First-principles data

1. a shorted capacitor of polar (Pca21) Hf0.5Zr0.5O2 (001) between Mo(110) electrodes, 8 cation planes thick, ordered alloy, bcc Mo strained to fit the film, abrupt single-domain model, polarization counted from cubic fluorite, with 1/2 O added for each outermost cation at its top interface, at the top electrode: RPBE on r²SCAN+rVV10 geometries (remark: the same calculation in r2SCAN+rVV10 missed its lab check; includes any change in the interface's bonding) n-type SBH difference between polarization states (away from minus toward the electrode) -0.19 eV
2. short-circuited TiN(111)/Hf0.5Zr0.5O2(001)/TiN(111) capacitor with a polar Pca2_1 film and Ti-terminated electrodes, 8 cation planes thick, ordered alloy, rock-salt TiN strained to fit the film, abrupt single-domain model, polarization counted from cubic fluorite, with 1/2 O removed and 1/2 F added for each outermost cation at its top interface, at the bottom electrode: RPBE on r²SCAN+rVV10 geometries (remark: the same calculation in r2SCAN+rVV10 missed its lab check; includes any change in the interface's bonding) n-type SBH difference between polarization states (away from minus toward the electrode) 0.45 eV
3. RuAl(110)/FE-Hf0.5Zr0.5O2(001) (Pca2_1)/RuAl(110) junction at zero bias (short circuit), 8 cation planes thick, ordered alloy, CsCl-type RuAl strained to fit the film, abrupt single-domain model, polarization counted from cubic fluorite, with 1 O added for each outermost cation at its top interface, at the bottom electrode: PBEsol on r²SCAN+rVV10 geometries (remark: the same calculation in r2SCAN+rVV10 missed its lab check; an electrode reconstructed; includes any change in the interface's bonding) n-type SBH difference between polarization states (away from minus toward the electrode) -0.13 eV